hcp Ti (10-15)[1-210] symmetric tilt grain boundary by r2SCAN (remark: r2SCAN puts another bulk phase lower) => radius of the largest interstitial hole, to the nearest nucleus 2.06 Å